Compound  Symmetry  System  Method  Result
Sn3SiO8  P2  +1% axial strain in the [100] direction  PET-OMat-S (machine-learned potential)  strain energy Es 0.603 meV atom⁻¹; uniaxial stress (+ tensile, − compressive) 1.788 GPa
Zn6Hg2S7Se  P3m1  +2% biaxial strain parallel to (11-20)  SevenNet-0 (machine-learned potential)  strain energy Es 5.508 meV atom⁻¹; average in-plane stress (tensile positive) 1.964 GPa
Ni5Lu  P6/mmm  under biaxial strain of +2.4% in the (11-20) plane, other dimensions fixed  MACE-MPA-0 (machine-learned potential)  strain energy Es 17.02 meV atom⁻¹; average in-plane stress (tensile positive) 7.995 GPa
Ga5As4Sb  R3m  [0001] axis strained by +2.4%, remaining dimensions unchanged  PBEsol  strain energy Es 5.245 meV atom⁻¹; uniaxial stress (+ tensile, − compressive) 3.031 GPa